With CCSD(T)//PBE0-D3(BJ), we obtain for the gas-phase reaction Pt(CH3)2(CO)2 → Pt(CH3)2(CO) + CO (remark: not checked against measurements) an enthalpy of reaction at 298 K of 132.8 kJ mol⁻¹.